We ran r2SCAN with HSE06 band edges on Cl at the O position (Cl_O) in BGO (Bi4Ge3O12) (in the growth regime where the defect forms most readily) (remark: further charges may be stable) and found that its defect formation energy E^f for a mid-gap Fermi level is 1.99 eV. We ran r²SCAN on the (101) face of D023 TiAl3 (outermost layer Al, subsurface Al and Ti) and found that its electron work function is 4.20 eV. We ran r²SCAN on the (010) face of Y2O2(O2) (space group No. 12) (outermost layer YO2, subsurface YO2) and found that its occupied surface-state energy referenced to the valence band top is 0.56 eV, its energy separation of unfilled surface states below the conduction-band bottom is 0.53 eV and its azimuthally averaged tensile surface stress is 1.1 N/m. When the (001) surface of La2ZnAl (space group P4/mmm) (ending in Zn over La and, on the other side, ending in La over Al) is calculated with r²SCAN, the mean E_surf is 1.08 J m-2 and the average tensile surface stress (τ11 + τ22)/2 is 0.8 N/m. We ran HSE06 on Ga on Ge's site next to Sb on Ge's site in diamond-cubic Ge (space group Fd-3m) and found that its pair binding energy for (Ga_Ge-Sb_Ge)^{×} from Ga_Ge′ + Sb_Ge^{•} (positive if bound) is 0.43 eV. When a neutral vacancy on the Li sublattice (V_Li) in Li3Cu2O4 (space group No. 12) (4i site at (0.36, 0, 0.63), Li-rich conditions) is calculated with r²SCAN (remark: Another defect let the crystal relax to a form that is 2 meV per atom lower, so the crystal may be unstable, though in a metal so small a gain may come from the sampling of k-points), the E_f is 2.95 eV. We ran r2SCAN+rVV10 with HSE06 band edges on F at the Te position (F_Te) in MgHg3Te4 (space group No. 215) and found that its E(+/0) - E_VBM is 0.76 eV and its E_CBM - E(+/0) is 0.00 eV. When Mg at the In position (Mg_In) in Sc4In2O9 (space group No. 165) is calculated with r2SCAN with HSE06 band edges (remark: further charges may be stable), the zero-phonon transition energy for electron capture by the q = 0 defect is 4.47 eV, the dFC (electron capture, initial charge state 0) is 1.15 eV, the ⟨ħω⟩ (e⁻ capture, initial q = 0) is 57 meV, the lower bound on the Huang–Rhys factor S for electron capture in charge state 0 is 20.1, the classical ΔEb for nonradiative electron capture at charge 0 is 2.37 eV and the emission peak energy for radiative electron capture in charge state 0 is 3.31 eV. When vanadium at the Sn position in Ca2PtSnO6 (space group No. 14) is calculated with r2SCAN with HSE06 band edges, the zero-phonon line (ZPL) for hole capture at q = 0 is 1.38 eV, the E_rel (h⁺ capture at q = 0) is 0.37 eV, the average phonon energy for hole capture in charge state 0 is 66 meV, the Huang–Rhys factor S (lower bound, hole capture, q = 0) is 5.7, the classical barrier ΔEb for non-radiative hole capture in the 0 charge state is 0.68 eV and the Eem (radiative h⁺ capture, initial charge 0) is 1.01 eV. We ran r²SCAN on the (11-1) face of two-layer pseudowollastonite (CaSiO3) (space group No. 15) (outermost layer Ca, subsurface O, SiO, O and Ca, from the bulk band edges) and found that its E_vac − E_VBM is 7.10 eV. When a vacancy on the Zn sublattice (V_Zn) in MgZn7O8 (space group No. 8) (2a site (0.09, 0, 0.67), most favorable growth conditions for the defect) is calculated with r2SCAN with HSE06 band edges, the defect formation energy E^f for a mid-gap Fermi level is 3.95 eV. When the (100) face of BaVO2(SeO3)F (space group No. 61) (outermost layer O, subsurface V) is calculated with r²SCAN, the azimuthally averaged tensile surface stress is 0.2 N/m. When the (100) face of orthorhombic perovskite BaTiO3 (outermost layer BaO, subsurface TiO2, from the bulk band edges) is calculated with r²SCAN, the E_vac − E_VBM is 3.09 eV. When the (001) surface of Rb2WCl6 (space group C2/m) (ending in RbCl3 over W, from the bulk band edges) is calculated with HSE06, the E_vac − E_CBM is 4.33 eV. When a random alloy of ZnSe0.071O0.929 (space group No. 186) is calculated with r²SCAN, the enthalpy of formation is -1.54 eV per atom. When the (101) face of SrAgVO4 (space group No. 11) (outermost layer O, subsurface 3 O) is calculated with r²SCAN, the surface energy is 0.42 J m-2.